Calculated properties

- OsSi2 in C2/m: r²SCAN formation energy per atom -0.41 eV atom⁻¹; vs observed: OsSi2 (Cmce): formation enthalpy -24.6 kcal/mol, or -0.356 eV/atom (298 K)
- MnAsO4 in C2/c: r2SCAN+U ρ 4.80 g/cm³, energy relative to competing phases 66 meV per atom
- Hf3Ni2CuGa3 in P-62m, no. 189: r²SCAN formation energy per atom -0.58 eV atom⁻¹
- RaCd2As2 in Pnma, no. 62: HSEsol V/N 27.1 Å³ per atom